First-principles data

According to B2GP-PLYP-D3(BJ)//ωB97X-D3(BJ), the gas-phase dissociative electron attachment e⁻ + Si(iBu)F3 → Si(iBu)F2 + F⁻ (remark: not checked against measurements) has a reaction threshold energy from thermochemistry at 0 K of 3.64 eV. According to DFT-PBEsol, the band of the bend of SH bonded to Ge (4 modes per cell) on Ge(100)-(2×1) with 0.5 ML SH and 0.5 ML H (one of each on every dimer, SH all on one side of the row) (1.3 nm² cell) has an intensity-weighted mean harmonic frequency of 705 cm⁻¹. At the optB88-vdW//rev-vdW-DF2 level, the decomposition of surface-bound O₃ to surface-bound O₂ and O on Ru(0001) already carrying 5.9 O adatoms per nm² (1.02 nm² cell) (remark: the same calculation in rev-vdW-DF2 missed its lab check on clean surfaces' barriers; no saddle, as the path falls straight to the products; a reactant or product has no intact minimum) shows a highest energy on the proposed pathway, referenced to products adsorbed on separate slabs of 2.49 eV and an apparent activation energy along the proposed path, relative to the reactant in the gas phase of -3.22 eV. At the optB88-vdW//rev-vdW-DF2 level, HCOOH* + Cl* → HCOO* + HCl* on Rh(111) (remark: the same calculation in rev-vdW-DF2 missed its lab check) shows an ETS − EIS, with the reactants adsorbed separately as the initial state of 0.84 eV. At the RPBE level, Ru on Ta(110)-supported pseudomorphic bilayer Mo (one adatom) (remark: not checked against measurements; the added element's arrangement is assumed) shows an Ed (hopping, easiest direction) of 0.601 eV. According to r2SCAN+rVV10, the reaction Si-H* + SiMe3(NMe2) → Si-SiMe3* + HNMe2 (SiMe3(NMe2) = (dimethylamino)trimethylsilane) on silicon (100)-(2×1) surface in which every dimer carries one OH group and one hydrogen atom (OH always on the same side of the row) (1.18 nm² cell) has a length of the new Si-Si bond in the product of 2.37 Å. At the r2SCAN with semicore states level, an O atom (bonded to 3 In at 2.06 to 2.26 Å) in amorphous ternary oxide containing indium and zinc in a mole ratio of 5 to 1 (defect-free, quenched sample 1) (remark: such values missed their lab check; a learned potential made the glass) shows a C_Q(¹⁷O) of 3.45 MHz. At the RPBE ΔSCF on r2SCAN+rVV10 geometries level, a surface Al atom (bonded to 6 Ru and 2 Al, and to Hf of the adsorbate; 0.3 Å below the adsorbate-free surface's top heavy atom) beside intact adsorbed HfCl4 on bare RuAl(110) (coverage 1.00 per nm²) (remark: its lab check passed, but had no case like this; at best metastable, as a reacted form is lower) shows an Al 2p3/2 binding energy shift relative to the substrate peak of -0.42 eV. At the r2SCAN-D4//ωB97X-D3(BJ) level, the gas-phase ion-pair formation e⁻ + Sn(CH2tBu)Cl3 → SnCl3⁻ + CH2tBu⁺ (rearranged) + e⁻ (remark: not checked against measurements) shows a reaction threshold energy from thermochemistry at 0 K of 5.07 eV. According to HISS, O interstitial in low-density amorphous InGaZnO₄ (5.24 g/cm³) (at a site where it rests at charge 0 as a peroxide ion, with O bonded to In at 2.14 Å, In at 2.15 Å, and O bonded to Zn at 2.04 Å, In at 2.28 Å) (remark: a learned potential made the glass; not checked against measurements, and a related check on crystals missed; a single hole may be bound too weakly; one site in one model; includes a lasting rearrangement of the glass) has a (−2/−1) thermodynamic transition level below the conduction band edge of 2.21 eV and a (−2/−1) thermodynamic transition level above the valence band edge of 1.15 eV. At the DFT-HSE06 level, rhenium at the hafnium position in monoclinic hafnium oxide (P2₁/c, No. 14) (in its lowest form at each charge) (remark: the supercell may bias an open shell's anisotropy; not checked against measurements) shows an algebraically smallest eigenvalue of Pij, the elastic dipole tensor, in the 0 charge state (positive if the crystal expands) of -7.7 eV, a middle principal value of the elastic dipole tensor Pij at q = 0 (positive = expands the crystal) of -0.7 eV and a largest principal value of the elastic dipole tensor in charge state 0 (positive for lattice expansion) of 4.0 eV. At the RPBE ΔSCF on r2SCAN+rVV10 geometries level, an O atom (in C5MoO5; bonded to C; 3.4 Å above the adsorbate-free surface's top heavy atom) of reacted Mo(CO)6 (split into C5MoO5 (on Mo and O) and CO (on Mo)) on Mo(110)-(2×1)-O (θ = 1/2, 3-fold hollow sites) (coverage 0.89 per nm²) (remark: its lab check passed, but had no case like this; other products may be lower) shows an O 1s binding energy (referenced to the Fermi level, calibrated to one measured line) of 532.55 eV. According to r2SCAN+rVV10, the polar Pca2₁ phase of ZrO₂ with 12.5 cat.% Y and compensating vacancies on 3.12% of O sites (stress-free, one quasi-random Zr28Y4O62 cell) (remark: a more distorted form of the stress-free polar phase is lower) has a density (ρ) of 5.832 g/cm3 and an effective polar-mode frequency of 287 cm⁻¹. According to DFT-r2SCAN, interstitial hydrogen in amorphous indium gallium zinc oxide (In:Ga:Zn = 1:3:2) (charge 0, with H bonded to Zn at 1.60 Å, and 2.52 Å from the nearest O) (remark: a learned potential made the glass) has a QB(H) of -0.15 e. At the ωB97M-V//ωB97X-D3(BJ) level, gaseous Ti(C5Me5)⁻ (anion of: (pentamethylcyclopentadienyl)titanium) (remark: a ground state's spin is unsure) shows a ground-state spin multiplicity (2S + 1) of 3. According to ωB97M-V//ωB97X-D3(BJ), the formation of the CO⁺/Rh(NH₃)⁻ ion pair in electron collisions with free Rh(CO)(NH₃) molecules (remark: not checked against measurements) has a reaction threshold energy from thermochemistry at 0 K of 16.59 eV.